Calculated properties

We ran r2SCAN on hexagonal OsScGe (space group P$\bar{6}$2m) and found that its width of the hyperbolic energy window is 0.29 eV, its CIELAB chroma C*$_{ab}$ is 4, its CIELAB L* is 76, its color coordinate a* is 4, its color coordinate b* is 2 and its minimum principal-axis plasma energy ħω_p,min is 0.86 eV.
We ran r2SCAN on hexagonal Ga$_{2}$Rh$_{3}$Ba (space group P6/mmm) and found that its width of the hyperbolic energy window is 0.00 eV, its CIELAB chroma C*$_{ab}$ is 5, its CIELAB L* is 78, its color coordinate a* is -3, its color coordinate b* is 4 and its minimum principal-axis plasma energy ħω_p,min is 3.58 eV.
We ran r2SCAN on hexagonal NiMg$_{4}$Ca$_{9}$ (space group P6$_{3}$/mmc) and found that its width of the hyperbolic energy window is 0.00 eV, its CIELAB chroma C*$_{ab}$ is 5, its CIELAB L* is 89.4, its color coordinate a* is 0.00, its color coordinate b* is 5 and its minimum principal-axis plasma energy ħω_p,min is 2.50 eV.
When Sc4S3 (space group Pm-3m) is calculated with r2SCAN, the width of the hyperbolic energy window is 0.00 eV, the CIELAB chroma C*$_{ab}$ is 20, the CIELAB L* is 77.1, the color coordinate a* is 2, the color coordinate b* is 20 and the minimum principal-axis plasma energy ħω_p,min is 4.22 eV.
When tetragonal IrFe$_{8}$ (space group I4/mmm) is calculated with r2SCAN, the width of the hyperbolic energy window is 0.00 eV, the CIELAB chroma C*$_{ab}$ is 3, the CIELAB L* is 78, the color coordinate a* is 0.00, the color coordinate b* is 3 and the minimum principal-axis plasma energy ħω_p,min is 5.15 eV.
We ran r2SCAN on orthorhombic WTa (space group Cmmm) and found that its width of the hyperbolic energy window is 0.00 eV, its CIELAB chroma C*$_{ab}$ is 3, its CIELAB L* is 79, its color coordinate a* is 1, its color coordinate b* is 3 and its minimum principal-axis plasma energy ħω_p,min is 7.70 eV.
We ran r2SCAN on orthorhombic Hf$_{4}$SiN$_{2}$ (space group Cmcm) and found that its width of the hyperbolic energy window is 0.00 eV, its CIELAB chroma C*$_{ab}$ is 8, its CIELAB L* is 76, its color coordinate a* is -1, its color coordinate b* is 8 and its minimum principal-axis plasma energy ħω_p,min is 2.16 eV.
We ran r2SCAN on trigonal Zr$_{6}$CN$_{2}$ (space group P$\bar{3}$1m) and found that its width of the hyperbolic energy window is 0.00 eV, its CIELAB chroma C*$_{ab}$ is 5, its CIELAB L* is 72, its color coordinate a* is 2, its color coordinate b* is 5 and its minimum principal-axis plasma energy ħω_p,min is 3.08 eV.
When tetragonal Au$_{2}$Sc (space group I4/mmm) is calculated with r2SCAN, the width of the hyperbolic energy window is 0.00 eV, the CIELAB chroma C*$_{ab}$ is 6, the CIELAB L* is 78, the color coordinate a* is -5, the color coordinate b* is 4 and the minimum principal-axis plasma energy ħω_p,min is 4.17 eV.
When HfGe2 (space group Cmcm) is calculated with r²SCAN+rVV10, the width of the hyperbolic energy window is 0.00 eV, the CIELAB chroma C*$_{ab}$ is 3, the CIELAB L* is 80, the color coordinate a* is 0.00, the color coordinate b* is 3 and the minimum principal-axis plasma energy ħω_p,min is 2.47 eV.
We ran r2SCAN on monoclinic Nb$_{2}$Ti$_{2}$C$_{3}$ (space group C2/m) and found that its width of the hyperbolic energy window is 0.00 eV, its CIELAB chroma C*$_{ab}$ is 3, its CIELAB L* is 75, its color coordinate a* is 2, its color coordinate b* is 2 and its minimum principal-axis plasma energy ħω_p,min is 2.82 eV.
We ran r2SCAN on Mg2IrAl (space group F-43m) and found that its width of the hyperbolic energy window is 0.00 eV, its CIELAB chroma C*$_{ab}$ is 5, its CIELAB L* is 67, its color coordinate a* is 2, its color coordinate b* is -4 and its minimum principal-axis plasma energy ħω_p,min is 6.60 eV.